First-principles data

Within ωB97X-D3(BJ), the transition state of the gas-phase silylation Cu(acac)2 + SiHCl3 → Cu(SiCl3)(acac) + Hacac (doublet path; Hacac: acetylacetone (enol), acac: acetylacetonate) is found to have a d(Cu–O) of the breaking bond of 1.93 Å, a MBO(Cu–O) for the breaking bond of 0.63, a d(H–Si) of the breaking bond of 1.76 Å, a MBO(H–Si) for the breaking bond of 0.42, an interatomic distance R(Cu-Si) of the incipient bond of 2.53 Å and a Mayer bond order of the incipient Cu···Si bond of 0.47.
The indium-hydrogen pair (In_{Hf}–H_{i}) in monoclinic hafnium oxide (charge +1, spin 1/2, about C1 symmetry, nucleus: Hf with 7 O at 2.05 to 2.27 Å, 2.11 Å from the atom with the most spin) was studied in PBEsol on HSE06 geometries, where its N↑ − N↓ in the atom's Voronoi cell equals -0.006 electrons.
Within HSE06-D3(BJ)//r2SCAN+rVV10, the etch step (*C)3Si• + CHF3(g) → (*C)3SiF + CHF2(g) (the dangling bond taking F from CHF3) on 4H-SiC(0001) surface with each topmost Si atom terminated by one H atom (in-plane cell area of 0.98 nm²) (remark: not checked against measurements; on the hexagonally stacked one of this polytype's two terraces) is found to have an adsorption energy ΔE_ads of the unreacted species (more negative = more strongly bound) of -0.14 eV, an overall reaction energy (isolated reactants to isolated products) of -1.10 eV, an energy change on forming the adsorbed products from the separated reactants of -1.24 eV and an energy required to desorb the volatile reaction product of 0.14 eV.
An ordered monolayer of the carboxylic acid C19H38O2 (R-COOH → RCOO* + ½ H2, R = octadecyl) on bare ZrN(100) (3.18 molecules per nm², 1 per cell) was studied in optB88-vdW on rev-vdW-DF2 geometries (remark: this kind of calculation missed its lab check; such changes were mostly too negative; noisy by about 0.05 eV), where its coating-induced work function change equals 0.22 eV.
A Zn atom (bonded to 4 O; 2.87 Å from the defect) at interstitial H (charge -1; as H on metal; nearest metals Zn at 1.8 Å, In at 2.0 Å, In at 2.1 Å, Zn at 2.9 Å and Zn at 2.9 Å) in amorphous oxide of In and Zn in the atomic ratio 1:2 was studied in LAK on r2SCAN geometries (remark: such values missed their lab check; a learned potential made the glass; usually not the lowest form at this charge; includes a lasting rearrangement of the glass), where its C_Q(⁶⁷Zn) equals 5.8 MHz.
Within DFT (r2SCAN), an O atom (bonded to 1 Ga and 2 Zn; 3.44 Å from the defect) at interstitial H (charge +1; as a hydroxyl; nearest metals Ga at 2.4 Å, Zn at 2.4 Å, Zn at 2.5 Å, Zn at 2.9 Å and Zn at 3.0 Å) in amorphous oxide of Ga and Zn in the atomic ratio 1:2 (remark: such values missed their lab check; a learned potential made the glass; includes a lasting rearrangement of the glass) is found to have an oxygen-17 quadrupolar coupling C_Q of 5.12 MHz and an EFG asymmetry parameter η of 0.82.
the first transition state in the aqueous cleavage of the Si-O bond of SiF3-OAl(OH)2(H2O) (a cluster model of a silicate of Al) by HF with H3O⁺ (3 further explicit waters, etchant at 1 mol/L, its parts already together, associative path; at this point: Si-F forms) was studied in ωB97M-V/SMD//B3LYP-D4, where its Wiberg bond index of the Si–O bond to the leaving group equals 0.88, its intrinsic atomic orbital partial charge on the central silicon atom equals 2.05 e, its IAO atomic charge on the departing O atom equals -1.06 e and its forming-bond Si–F Wiberg index equals 0.20.
Within LAK with a full core hole on r2SCAN geometries, an O atom (neighbours Ga at 1.84 Å (which has 4 O), Ga at 1.84 Å (4 O), Zn at 2.02 Å (4 O)) in low-density a-InGaZnO4 (ρ = 5.24 g/cm³) (defect-free, melt-quenched sample 7, broadened by 1 eV, energy scale aligned to the experimental peak of ZnO) (remark: not checked against measurements; a learned potential made the glass) is found to have an O K-edge absorption cross section at the 1st of 2 peaks of 1.37 Mb and an O K-edge absorption cross section at the 2nd of 2 peaks of 0.35 Mb.
The etch step (*Si)3Si• + IF5(g) → (*Si)3SiF + IF4(g) (the dangling bond taking F from IF5) on slab of Si(111) whose top-layer atoms are each capped with one H (in-plane cell area of 1.15 nm²) was studied in RPBE//r2SCAN+rVV10 (remark: not checked against measurements), where its adsorption energy ΔE_ads of the unreacted species (more negative = more strongly bound) equals -0.03 eV and its overall reaction energy (isolated reactants to isolated products) equals -1.98 eV.
An In atom (bonded to 6 O; to 5 O without the defect; 3.99 Å from the defect) at an O vacancy holding one H (charge -1; as H on metal; the missing O was bonded to 3 In and 1 Ga; nearest metals Ga at 1.8 Å, In at 2.2 Å, In at 2.4 Å, In at 2.7 Å and Ga at 2.8 Å) in amorphous oxide of In and Ga in the atomic ratio 1:2 was studied in DFT (r2SCAN) (remark: such values missed their lab check, which had only other elements; a learned potential made the glass; metals trap two of the electrons, and in HSE06 such forms are almost never as stable as charge +1; includes a lasting rearrangement of the glass), where its indium-115 quadrupolar coupling C_Q equals 77 MHz and its EFG asymmetry parameter η equals 0.71.
Within RPBE//r2SCAN+rVV10, the reaction Ga* + Htfac(g) → Ga(tfac)* + H* (on O) (tfac = trifluoroacetylacetonate) at a top Ga atom (originally bonded to 3 O) on clean (010) facet of β-Ga2O3 (cell area 1.37 nm²) (remark: not checked against measurements; a state may be metastable; the surface is metastable, as it has a lower form) is found to have a reaction energy ΔE for taking up the ligand of -1.94 eV.
Within r2SCAN on HSE06 geometries, La on Zr's site next to Y on Zr's site in ZrSiO4 in I41/amd (charge 0, spin 1, about C1 symmetry, nucleus: O with 1 Si at 1.65 Å and 2 Zr at 2.18 to 2.30 Å, 2.27 Å from the atom with the most spin) (remark: the defect's images may have set the spin's place; in a test radical the isotropic part was over 25% off the all-electron value) is found to have an a_iso(¹⁷O) of -29.7 MHz and a uniaxial hyperfine constant b of the oxygen-17 nucleus (A∥ = a + 2b) of -24.8 MHz.
The boron-nitrogen pair (BN–NB) in hexagonal boron nitride (at the measured lattice, charge +1, spin 1/2, about Cs symmetry, nucleus: B with 3 N at 1.44 to 1.54 Å, 1.54 Å from the atom with the most spin) was studied in hybrid DFT (HSE06), where its nuclear quadrupole coupling constant of ¹¹B equals 3.21 MHz, its EFG asymmetry parameter η equals 0.69, its N↑ − N↓ in the atom's Voronoi cell equals 0.001 electrons, its net s-electron spin within the atom's projector augmented-wave sphere equals -0.003 electrons and its p-orbital spin population in the atom's PAW sphere equals -0.009 electrons.
Within r2SCAN on r2SCAN+rVV10 geometries, a surface Ru atom (bonded to O and 9 Ru, and to Mo of the adsorbate; 1.1 Å below the adsorbate-free surface's top heavy atom) beside intact adsorbed Mo(C6H6)2 on Ru(0001), with a quarter layer of O in hcp hollows (2×2) (coverage 0.99 per nm²) (remark: partly dissociated, with a bond stretched by over 18%; at best metastable, as a reacted form is lower; a bond of the surface opens) is found to have a ground-state Bader charge of Ru of 0.11 e and a Bader charge on core-ionised Ru, counting the hole's positive charge of -0.19 e.
Within DFT (r2SCAN), a Zn atom (bonded to 4 O; 3.53 Å from the defect) at an O vacancy holding one H (charge +1; as H on metal; the missing O was bonded to 3 In and 1 Zn; nearest metals In at 2.2 Å, In at 2.3 Å, Zn at 2.7 Å, In at 2.7 Å and Zn at 3.6 Å) in amorphous InGaZnO_x (In/Ga/Zn molar ratio 10/1/1) (remark: not checked against measurements; a learned potential made the glass; without the cell's charged background, about 0.2 eV higher per unit of positive charge; with the core hole its sign may differ) is found to have an initial-state Zn 1s core-level shift (CLS) from the mean Zn binding energy in the defect-free film of 0.20 eV and a Zn 1s binding energy shift without final-state effects, relative to the same atom in the absence of the defect of -0.13 eV.
A Si atom (bonded to 3 N at 1.74 to 1.82 Å and 1 Si at 2.44 Å; 1.8 Å from the defect's centre; 4.6 Å into the amorphous Si3N4 from the interface at the metal face (0001) of Al0.25Ga0.75N) at an N vacancy (charge +1; 5.3 Å into the amorphous Si3N4 from the interface at the N face (000-1) of Al0.25Ga0.75N) in a stack of Si3N4/Al0.25Ga0.75N (polar faces) was studied in HSE06 ΔSCF (remark: atoms' shifts narrowly missed their lab check; one small model of the interface; includes a wider rearrangement of the stack; the frozen core made Si's shifts 12% too large in test molecules), where its Si 2p BE shift (reference: mean peak position inside the amorphous Si3N4, defect absent) equals -0.72 eV.
the gas-phase dissociative ionization e⁻ + Ti(C5Me5)H3 → Ti(C5Me5)H2 + H⁺ + 2 e⁻ was studied in PBE0-D3(BJ)//ωB97X-D3(BJ) (remark: not checked against measurements), where its Eth (thermochemical, 0 K) equals 15.96 eV.
An N atom (bonded to H, C and Si, and to Zr of the surface) of intact adsorbed SiH2(NHtBu)2 on pristine (-111) facet of m-ZrO2 (adsorption density 0.75 nm⁻²) was studied in HSE06 ΔSCF on r2SCAN+rVV10 geometries (remark: its lab check passed, but had no case like this), where its BE(N 1s) relative to E_vac of the surface prior to adsorption (single-line experimental calibration) equals 403.65 eV.
Within RPBE on r2SCAN geometries, an iridium interstitial defect (Ir_{i}) in Ti2AlC in P63/mmc, no. 194 (remark: not checked against measurements) is found to have a solution energy of Ir relative to bulk Ir of -0.25 eV.
Within RPBE on rescaled r2SCAN geometries, brittle cleavage parallel to the (11-20) crystallographic plane of Mg (magnesium) in P63/mmc, no. 194 (cleaved with a step, in-plane cell dimensions 5.14 × 10.99 Å) (remark: not checked against measurements) is found to have a relaxed cleavage energy (sum over both faces, most stable structure found in r2SCAN) of 1.333 J m-2.
Within harmonic transition-state theory on optB88-vdW//rev-vdW-DF2, dissociation of adsorbed TaCl into adsorbed Ta and Cl on Si-terminated TaSi2(10-12) precovered with 5.2 Cl per nm² (A = 1.53 nm²) (remark: the same calculation in rev-vdW-DF2 missed its lab check on clean surfaces' barriers; the layer rearranges into a higher form than its reference, and a lower one may exist; the barrier may be too high, as the path starts above the reactants' lowest state; the saddle has no imaginary mode on a rigid slab; the surface itself rearranges; the barrier may be too low, as DFT didn't follow the whole path) is found to have a lg(k_fwd/s⁻¹) at 200 °C of -24.8, a lg(k_fwd/s⁻¹) at 300 °C of -18.4 and a lg(k_fwd/s⁻¹) at 400 °C of -13.8.
Interstitial N next to interstitial N in wurtzite AlN in P63mc (charge +2, Cs symmetry, local vibrational mode: the 4th highest of 4, mostly of atoms other than the defect's N and N, in a phonon gap) was studied in DFT (r2SCAN), where its fractional contribution to the kinetic energy of the mode from one nitrogen atom located 1.34 Å from the defect nitrogen equals 0.21, its kinetic energy fraction of the mode localized on a N atom near the defect equals 0.18, its mode kinetic energy fraction on Al at 1.82 Å from the defect's N equals 0.05 and its fractional contribution to the kinetic energy of the mode from one nitrogen atom located 1.37 Å from the defect nitrogen equals 0.03.
the reaction Si3H8* + Cl* → SiH3SiH2SiH2* + HCl* on Si-terminated tetragonal MoSi2(112) precovered with 8.1 Cl per nm² (1.24 nm² cell) was studied in harmonic transition-state theory on RPBE//rev-vdW-DF2 (remark: the surface itself rearranges; the layer has a lower arrangement that the search missed; the barrier may be too high, as the path starts above the reactants' lowest state; the layer rearranges into a higher form than its reference, and a lower one may exist; may include a further rebuilding of the surface), where its log10 of the forward rate constant in s⁻¹ at 200 °C, per site at unit coverages equals -14.7, its log10 of the forward rate constant in s⁻¹ at 300 °C, per site at unit coverages equals -9.9 and its log10 of the forward rate constant in s⁻¹ at 400 °C, per site at unit coverages equals -6.6.
Within RPBE//rev-vdW-DF2, the reaction Ru(C6H6)(chd)* → Ru(chd)* + C6H6* on Al-terminated RuAl(100) precovered with 1.9 CH3CH(CH2)CH3 per nm² (1.61 nm² cell, chd: 1,3-cyclohexadiene) (remark: only an estimate, as no saddle converged; the reactant is unbound in this method, so this means little) is found to have an ETS − EIS, with the adsorbed reactant as initial state of 1.63 eV.